## P substituting for Al at the (112)[1-10] symmetric tilt grain boundary in θ-CuAl2, substituting on the most open Al site, one solute atom per 0.83 nm²
r2SCAN results
remark: not checked against measurements
E_seg relative to a substitutional site in bulk CuAl₂ (negative if bound): -0.20 eV

## Si substituting for Cu at the coincidence interface of Al-terminated θ-CuAl2(001) with O-terminated α-quartz SiO2(0001), one solute atom per 1.08 nm², matched at 3:5 surface cells, rotated by 15°, SiO2 strained by 3.5% and -0.4%
r2SCAN results
remark: not checked against measurements; an idealized interface, with no sites tried inside the SiO2; the partner has distorted
impurity segregation energy at the most favourable site with respect to a substitutional lattice site in bulk CuAl₂ (negative = exothermic): -0.22 eV